First-principles data

wurtzite-stannite CdCu2SiS4 / r²SCAN / splitting of the top two valence bands 0.08 eV